First-principles data

Crystal  Space group  System  Method  Remark  Result
the reaction SiHCl3* → SiHCl2* + Cl* on Co/Si-terminated CoSi(100) precovered with 4.3 PF3 per nm²  -  1.17 nm² cell  rev-vdW-DF2  the saddle has no imaginary mode on a rigid slab; an earlier saddle may be higher  breaking Si-Cl bond distance at the TS 2.94 Å; net Bader charge on the adsorbate in the activated complex -0.63 e; ZPVE correction to the forward barrier height -0.01 eV
Ni substituting for Si at the coherent interface of C54 TiSi2(001) with O-terminated α-quartz SiO2(0001)  -  substituting on the most compressed Si site, one solute atom per 0.59 nm², matched at 1:1 surface cells, rotated by 0.1°, SiO2 strained by -2.9% and -3.4%, with a the shortest axis and c the longest  DFT (r2SCAN)  not checked against measurements; an idealized interface, with no sites tried inside the SiO2  segregation energy relative to a substitutional site in bulk TiSi2 (negative = favorable segregation) -1.35 eV
amorphous InGaZnO4 with 6.9 OH per nm²  -  band of the Si-O stretch of OH bonded to Si (mixed with the bend of OH bonded to two Zn; one mode per cell) at the reacting site after the step O-SiH2(NEt2)* + H2O → O-SiH2(OH)* + HNEt2 (earlier: SiH2(NEt2)2 binds at O-H and loses NEt2 as HNEt2), 1.2 nm² cell  DFT-PBEsol  one small patch, and a learned potential made the glass; the product may have lower forms  average length of the bonds undergoing the stretching vibration 1.640 Å
HCHO* dissociation to HCO* and H* on the Rh(111) surface at a Cp precoverage of 1.9 nm⁻²  -  surface cell area 1.57 nm²  r2SCAN+rVV10//rev-vdW-DF2  the same calculation in rev-vdW-DF2 missed its lab check on clean surfaces' barriers; any barrier to entering the layer is left out; the slab's lower magnetic state isn't used  transition-state energy relative to the gas-phase reactant -1.33 eV
ligand exchange [Sn(SO4)(OH)2(H2O)3] + HSO4⁻ + H⁺ → [Sn(HSO4)(SO4)(OH)(H2O)3] + H2O in water  -  ligand, in any protonation state: sulfate  PBE0-D3(BJ)/SMD//B3LYP-D4 with no outer waters and a literature proton hydration energy  not checked against measurements, and ωB97M-V/SMD's mean absolute error on binding constants is 9.3 log units  log_10 K (25 °C) -1.6
surface-fluorinated (-111)-oriented monoclinic HfO2 (fluorine areal density 18.3 nm⁻²)  -  C atom (bonded to 3 H and C; 1.9 Å above the adsorbate-free surface's top heavy atom) of intact adsorbed ZnEt2, coverage 0.76 × 10¹⁴ cm⁻²  r2SCAN ΔSCF on r2SCAN+rVV10 geometries  its lab check passed, but had no case like this; the surface is metastable, as it has a lower form; a bond of the surface opens  C 1s core-level binding energy (CLBE, from the surface's pre-adsorption vacuum level, aligned to one measured peak) 289.84 eV
CH3 adsorbed on Ru(0001) precovered with 0.6 cymene per nm²  -  1.59 nm² cell, cymene: p-cymene  optB88-vdW//rev-vdW-DF2  the same calculation in rev-vdW-DF2 missed its lab check on clean surfaces  adsorption energy ΔE_ads (exothermic negative) -2.24 eV
alpha-quartz GeO2  -  aluminum atom occupying a germanium lattice site (AlGe), charge 0, spin 1/2, about C1 symmetry, nucleus: Ge with 4 O at 1.73 to 1.75 Å, 3.71 Å from the atom with the most spin  PBEsol on HSE06 geometries  HSE06, which gave the structure, may spread the hole too far; the isotropic part lacks core polarization  isotropic hyperfine coupling A_iso of the ⁷³Ge nucleus 0.70 MHz; anisotropic ⁷³Ge hyperfine coupling constant b (A∥ = a + 2b) -0.05 MHz
the reaction SiH3CH3* → SiH2CH3* + H* on Ni-terminated δ-Ni2Si(100) (axes b < a < c) precovered with 2.9 PF3 per nm²  -  1.05 nm² cell  optB88-vdW//rev-vdW-DF2  the same calculation in rev-vdW-DF2 missed its lab check on clean surfaces' barriers; it may split as it lands; the layer rearranges into a higher form than its reference, and a lower one may exist  forward barrier E_a,fwd, referenced to the adsorbed reactant 0.29 eV
amorphous mixed oxide of indium, gallium and zinc in the atomic proportions 1:3:6  -  O atom (bonded to 1 In, 1 Ga and 1 Zn at 1.82 to 2.12 Å) (the lower in coupling of 2 such), defect-free, melt-quenched sample 8  LAK on r2SCAN geometries  such values missed their lab check; a learned potential made the glass  C_Q (e²qQ/h) of ¹⁷O -4.21 MHz
LaF3(0001) surface  -  reaction La(dmae)* + F* + Hdmae(g) → La(dmae)2* + HF(g) (dmae = 2-dimethylaminoethoxide) at a top La atom (originally bonded to 9 F), 1.33 nm² surface cell  ωB97M-V//r2SCAN+rVV10  not checked against measurements; a state may be metastable; crowded by its periodic images  energy of reaction for ligand uptake -0.12 eV
wurtzite AlN  P63mc  Co on Al's site, charge -1, spin 3/2, about C3v symmetry, nucleus: Co with 4 N at 2.02 to 2.03 Å, part of the defect and with the most spin  hybrid DFT (HSE06)  transition-metal guests' couplings missed their lab check; the orbital term is left out, and may be large  ⁵⁹Co principal hyperfine coupling constant (smallest in magnitude) -112 MHz; intermediate-magnitude principal value of the ⁵⁹Co hyperfine tensor -112 MHz; cobalt-59 hyperfine interaction tensor eigenvalue of greatest magnitude -124 MHz; cobalt-59 Fermi contact coupling due to core polarisation -217 MHz